First-principles data

Calculations on substitutional Hg (HgGe) in diamond-cubic germanium (at the measured lattice, charge -1, spin 1/2, about Cs symmetry, nucleus: Ge with 3 Ge at 2.42 to 2.44 Å and 1 Hg at 2.59 Å, with the most spin) with HSE06 (remark: probably depends on the cell's size; sensitive to the k-mesh; the isotropic part lacks core polarization) yield a principal ⁷³Ge hyperfine value (smallest in size) of -26.7 MHz, a principal ⁷³Ge hyperfine value (middle in size) of -27.0 MHz and a principal ⁷³Ge hyperfine value (largest in size) of -63.7 MHz.